r2SCAN run on monoclinic GaAlO3, at 300 K finished: phonon frequency at which cumulative κ_lat reaches 50% of the total = 102 cm-1, phonon frequency at which cumulative κ_lat reaches 90% of the total = 264 cm-1
r2SCAN run on BeGaAlSe4 (I-4, tetragonal), at 600 K finished: phonon frequency at which cumulative κ_lat reaches 50% of the total = 46 cm-1, phonon frequency at which cumulative κ_lat reaches 90% of the total = 107 cm-1
r2SCAN run on MgTeO4 (Cmmm, orthorhombic), at 600 K finished: phonon frequency at which cumulative κ_lat reaches 50% of the total = 110 cm-1, phonon frequency at which cumulative κ_lat reaches 90% of the total = 343 cm-1
r2SCAN run on MgHgS2 (I-42d, tetragonal), at 300 K finished: phonon frequency at which cumulative κ_lat reaches 50% of the total = 28 cm-1, phonon frequency at which cumulative κ_lat reaches 90% of the total = 174 cm-1
r2SCAN+rVV10 run on Ba4SbAsO (I4mm), at 300 K finished: phonon frequency at which cumulative κ_lat reaches 50% of the total = 29 cm-1, phonon frequency at which cumulative κ_lat reaches 90% of the total = 262 cm-1
r2SCAN+U run on wurtzite cobalt(II) oxide (P6_3mc, hexagonal), at 300 K finished: phonon frequency at which cumulative κ_lat reaches 50% of the total = 85 cm-1, phonon frequency at which cumulative κ_lat reaches 90% of the total = 153 cm-1
r2SCAN+U run on La3FeO6 (Cmc2_1, orthorhombic), at 600 K finished: phonon frequency at which cumulative κ_lat reaches 50% of the total = 46 cm-1, phonon frequency at which cumulative κ_lat reaches 90% of the total = 148 cm-1
r2SCAN run on NaCa3RuO6 (R-3c), at 600 K finished: phonon frequency at which cumulative κ_lat reaches 50% of the total = 79 cm-1, phonon frequency at which cumulative κ_lat reaches 90% of the total = 260 cm-1